First-principles data

formula  symmetry  case  theory  remark  result
hydroxylated (101) face of α-cristobalite SiO2 with 4.9 OH nm⁻² present as single silanols  -  band of the antisymmetric Ga-C stretch of CH3 bonded to Ga (one mode per cell) at the reacting site after the step O-SiMe3* + GaMe3 → O-GaMe2* + SiMe4 (earlier: SiMe3(NMe2) binds at O-H and loses NMe2 as HNMe2), cell covering 1.6 square nanometres  r2SCAN+rVV10  such values missed their lab check in r2SCAN+rVV10; the product may have lower forms  harmonic wavenumber 612 cm-1; harmonic wavenumber with D in place of H 564 cm-1
hydrogen-terminated silicon (100)-(2×1) with one hydrogen atom at each end of every dimer  -  band of the bend of CH bonded to two C and Ru (the 4th highest in wavenumber of 5 such; 4 modes per cell) at the reacting site after the step Si-H* + Ru(EtCp)(dmpd) → Si-Ru(EtCp)* + Hdmpd (dmpd = 2,4-dimethylpentadienyl), cell covering 1.2 square nanometres  rev-vdW-DF2  the product may have lower forms  harmonic wavenumber (intensity-weighted mean) 845 cm-1
amorphous HfO2 with 6.7 OH per nm²  -  band of the O-H stretch of hydrogen-bonded OH bonded to two Hf (one mode per cell) at the reacting site before the step O-H* + HfCl4 → O-HfCl3* + HCl, 1.2 nm² cell  r2SCAN+rVV10  such values missed their lab check in r2SCAN+rVV10; one small patch, and a learned potential made the glass  harmonic wavenumber 3528 cm-1; harmonic wavenumber with D in place of H 2570 cm-1
hydroxylated α-Al2O3(0001) slab bearing 15.3 bridging OH per square nanometer of surface  -  band of the bend of OH bonded to three Al (the higher in wavenumber of 2 such; one mode per cell) at the reacting site after the step O-SiMe3* + AlMe3 → O-AlMe2* + SiMe4 (earlier: SiMe3(NMe2) binds at O-H and loses NMe2 as HNMe2), cell covering 1.4 square nanometres  DFT-PBEsol  such values missed their lab check in r2SCAN+rVV10; the product may have lower forms  harmonic wavenumber 1235 cm-1
(0001)-oriented β-Si3N4 with 6.0 NH2 and 6.0 NH surface species per nm²  -  band of the Hf-N stretch of NH2 bonded to Hf (one mode per cell) at the reacting site before the step N-Hf(NH2)(NEtMe)2* + NH3 → N-Hf(NH2)2(NEtMe)* + HNEtMe (earlier: Hf(NEtMe)4 binds at N-H and loses NEtMe as HNEtMe, then NH3 replaces the grafted group's NEtMe with NH2, releasing HNEtMe), cell covering 1.5 square nanometres  r2SCAN+rVV10  such values missed their lab check in r2SCAN+rVV10; less sure, as it couples to atoms that were held  harmonic wavenumber 530 cm-1
3C-SiC  F-43m  V_Si–C_Si pair, 3C polytype, charge -1, Cs symmetry, local vibrational mode: the 2nd highest of 3, in a phonon gap  HSE06 at r2SCAN's lattice  its lab check passed, but had no case like this  harmonic wavenumber 717 cm-1
wurtzite GaN  P63mc  Al on Ga's site next to interstitial N, charge +1, Cs symmetry, local vibrational mode: the 3rd highest of 6  RPBE at r2SCAN's lattice  may lie within the host's longitudinal optical band  harmonic wavenumber 753 cm-1
Ru(0001), with a quarter layer of O in hcp hollows (2×2)  -  band of the Hf-Cl stretch of Cl bonded to Hf (one mode per cell) at the reacting site after the step HfCl4 → HfCl3* + Cl*, cell covering 1.0 square nanometres  DFT-PBEsol  such values missed their lab check in r2SCAN+rVV10; the product may have lower forms  harmonic wavenumber 357 cm-1